DFT results

Sc2GeTe (P63/mmc), (11-20) surface, 4.0 Å film by MS-PBEl → electron affinity 4.29 eV
Ga2V2O7 (C2/m, No. 12), (110) surface, thickness t = 9.7 Å by r2SCAN+rVV10 → electron affinity 4.49 eV